Compound, Space group, System, Functional, Remark, Result
beta-trisilicon tetranitride, -, "neutral nitrogen monovacancy (V_N) (site 1 of 2), periodic cell with 28 atoms", vdW-DF, -, M_tot per cell 1 μ_B; maximum spin magnetic moment on a single atom 0.215 μ_B
InGa3Se3S, P3m1, "chlorine dopant on a selenium site (Cl_Se) (site 3 of 3), Cl doping level: 8.33%", PBE+D3(BJ), "doubtful: the moment doesn't fit the electron count, so bands are partly filled on this k-mesh", M_tot per cell 0.583 μ_B; maximum spin magnetic moment on a single atom 0.031 μ_B
cotunnite-type barium dichloride, -, "tellurium dopant on a chlorine site (Te_Cl) (12-fold site), Te doping level: 12.5%", WC, -, M_tot per cell 1 μ_B; maximum spin magnetic moment on a single atom 0.763 μ_B
Pb2ZrTiO6, P4mm, "Bi substituting for Zr, 1 in 4", PBE, -, M_tot per cell 1 μ_B; maximum spin magnetic moment on a single atom 0.287 μ_B
GaAlN2, P3m1, "neutral nitrogen self-interstitial (N_i), periodic cell with 48 atoms", PBEsol, -, M_tot per cell 1 μ_B; maximum spin magnetic moment on a single atom 0.259 μ_B
manganous sulfide (MnS), R-3m, "neutral manganese monovacancy (V_Mn), periodic cell with 28 atoms", LAK, "doubtful: the moment doesn't fit the electron count, so bands are partly filled on this k-mesh", M_tot per cell 3.398 μ_B; maximum spin magnetic moment on a single atom 4.339 μ_B
CsHgSb, P63/mmc, "tellurium dopant on an antimony site (Te_Sb), 1 in every 8 substituted", revTPSS, doubtful, M_tot per cell 0.436 μ_B; maximum spin magnetic moment on a single atom 0.056 μ_B
ferroelectric lithium metaniobate, -, "tungsten dopant on a niobium site (W_Nb), 1 in every 8 substituted", PBE, doubtful, M_tot per cell 0.333 μ_B; maximum spin magnetic moment on a single atom 0.174 μ_B
rhombohedral ZnIn2S4, R3m, "Sb substituting for S (next to 3 In), 25% Sb", rev-vdW-DF2, doubtful, M_tot per cell 0.186 μ_B; maximum spin magnetic moment on a single atom 0.067 μ_B
CrFeO3, R-3, "neutral chromium monovacancy (V_Cr), periodic cell with 40 atoms", r2SCAN, -, M_tot per cell 22 μ_B; maximum spin magnetic moment on a single atom 3.814 μ_B
Mg3Zn2O5, R-3m, "neutral zinc monovacancy (V_Zn), periodic cell with 40 atoms", PBE, -, M_tot per cell 1.984 μ_B; maximum spin magnetic moment on a single atom 0.209 μ_B
Ge3Si3N8, R3, "neutral N interstitial, 28-atom cell", PBE+D3, -, M_tot per cell 1 μ_B; maximum spin magnetic moment on a single atom 0.164 μ_B
Hf3ZrS8, P-3m1, "neutral sulfur monovacancy (V_S) (site 2 of 4), periodic cell with 36 atoms", r2SCAN, "doubtful: the moment doesn't fit the electron count, so bands are partly filled on this k-mesh", M_tot per cell 1.485 μ_B; maximum spin magnetic moment on a single atom 0.276 μ_B
Al4SbAs3, P-42m, "neutral arsenic monovacancy (V_As) (site 1 of 2), +1.5% biaxial strain in the (001) plane, 64-atom supercell", PBEsol, doubtful, M_tot per cell 0.249 μ_B; maximum spin magnetic moment on a single atom 0.009 μ_B
CdInGaSe4, I-4, "lead dopant on a gallium site (Pb_Ga), 1 in every 5 substituted", LDA, "doubtful: the moment doesn't fit the electron count, so bands are partly filled on this k-mesh", M_tot per cell 0.750 μ_B; maximum spin magnetic moment on a single atom 0.154 μ_B
BaCa2S3, P-3m1, "arsenic dopant on a sulfur site (As_S) (next to 6 Ca), 1 in every 12 substituted", PBEsol+D3(BJ), -, M_tot per cell 1 μ_B; maximum spin magnetic moment on a single atom 0.627 μ_B
PbZnS2, R-3m, "indium dopant on a lead site (In_Pb), -4.5% biaxial strain in the (0001) plane (indexed on the ordered cell), 1 in 8", LDA, "doubtful: the moment doesn't fit the electron count, so bands are partly filled on this k-mesh", M_tot per cell 0.607 μ_B; maximum spin magnetic moment on a single atom 0.093 μ_B
2H-moly disulfide, -, "bismuth dopant on a sulfur site (Bi_S), 1 in every 16 substituted", LDA, "doubtful: the moment doesn't fit the electron count, so bands are partly filled on this k-mesh", M_tot per cell 0.681 μ_B; maximum spin magnetic moment on a single atom 0.094 μ_B
TiMoNi4, F-43m, "neutral Mo-on-Ti antisite, 24-atom cell", PBEsol, doubtful, M_tot per cell 2.929 μ_B
2H-tungsten(IV) selenide, -, "vanadium dopant on a tungsten site, 1 in every 8 substituted", PBE+D3(BJ), "doubtful: the moment doesn't fit the electron count, so bands are partly filled on this k-mesh", M_tot per cell 0.687 μ_B; maximum spin magnetic moment on a single atom 0.299 μ_B
SnSi5, P3m1, "antimony dopant on a silicon site (Sb_Si) (site 3 of 5), 1 in every 20 substituted", LAK, doubtful, M_tot per cell 0.408 μ_B; maximum spin magnetic moment on a single atom 0.012 μ_B
polar orthorhombic hafnium(IV) oxide, Pca21, "niobium dopant on a hafnium site (Nb_Hf), Nb doping level: 25%", PBEsol, -, M_tot per cell 1 μ_B; maximum spin magnetic moment on a single atom 0.682 μ_B
InAlSbAs, P3m1, "neutral In vacancy (next to 4 Sb), 36-atom cell", PBEsol, doubtful, M_tot per cell 0.110 μ_B; maximum spin magnetic moment on a single atom 0.010 μ_B
Y2ScInN4, R3m, "carbon dopant on a nitrogen site (C_N) (next to 3 In and 3 Y), C doping level: 25%", r²SCAN+rVV10, doubtful, M_tot per cell 0.937 μ_B; maximum spin magnetic moment on a single atom 0.419 μ_B
Cd5HgS5Se, P31m, "As substituting for S (next to 4 Cd), 6.67% As", r2SCAN, -, M_tot per cell 1 μ_B; maximum spin magnetic moment on a single atom 0.246 μ_B
InGaAl2Sb4, Pmm2, "neutral Sb vacancy (next to 2 Al and 2 In), 32-atom cell", PBEsol, "doubtful: the moment doesn't fit the electron count, so bands are partly filled on this k-mesh", M_tot per cell 0.849 μ_B; maximum spin magnetic moment on a single atom 0.050 μ_B
Ba3P4, Cc, "neutral barium monovacancy (V_Ba) (site 2 of 2), periodic cell with 28 atoms", PBE+D3(BJ), "doubtful: the moment doesn't fit the electron count, so bands are partly filled on this k-mesh", M_tot per cell 0.993 μ_B; maximum spin magnetic moment on a single atom 0.140 μ_B
hafnium zirconate (HfZrO4), P-4m2, "fluorine dopant on an oxygen site (F_O) (next to 2 Zr), F doping level: 25%", PBEsol, doubtful, M_tot per cell 0.102 μ_B; maximum spin magnetic moment on a single atom 0.069 μ_B
CdCl2-type nickelous chloride, -, "selenium dopant on a chlorine site (Se_Cl), 12.5% Se-doped, under -2% (0001) epitaxial strain", r²SCANh, -, M_tot per cell 7 μ_B; maximum spin magnetic moment on a single atom 1.606 μ_B
AlN, -, "Ge substituting for Al in a sheet, 1 in 16", PBE, "doubtful: the k-mesh, or the interpolation on it, may be too coarse", M_tot per cell 0.448 μ_B; maximum spin magnetic moment on a single atom 0.015 μ_B
cristobalite-type boron orthophosphate, I-4, "silicon dopant on a phosphorus site (Si_P), 1 in every 5 substituted", PW91, -, M_tot per cell 1 μ_B; maximum spin magnetic moment on a single atom 0.206 μ_B
Y2TaNbO8, C2, "neutral Nb interstitial, 24-atom cell", PBE, -, M_tot per cell 1 μ_B; maximum spin magnetic moment on a single atom 0.319 μ_B